Computed values

Formula	Symmetry	Method	Result
Cu-Au-Ga compound CuAu₈Ga₂	C2/m, no. 12	DFT-r2SCAN	shortest Au–Ga bond length 2.54 Å; shortest Cu–Au bond length 2.60 Å; shortest Cu–Ga bond length 2.60 Å
cobalt(III) oxide	Pbcn, no. 60	r2SCAN+U	shortest Co–O bond length 1.85 Å
barium gallium silicide Ba₅Ga₅Si	P6̄m2, no. 187	DFT-r2SCAN	nearest-neighbour Ga–Ga distance 2.63 Å; shortest Ba–Ga bond length 3.46 Å; shortest Ba–Si bond length 3.46 Å
BaSrPdSi3	Fmmm	DFT-r2SCAN	nearest-neighbour Si–Si distance 2.35 Å; shortest Pd–Si bond length 2.45 Å; shortest Sr–Si bond length 3.38 Å; shortest Ba–Pd bond length 3.41 Å